Calculated properties

Within hybrid DFT (HSE06), HgPb2O2Cl2 (110) [C2/m, no. 12] (t_film = 7.3 Å) is found to have an electron affinity (EA) of 3.39 eV.

Within HISS, a nanosheet of SnPbS2 [P21/c, no. 14] (1 ML) is found to have an electron affinity (EA) of 2.60 eV.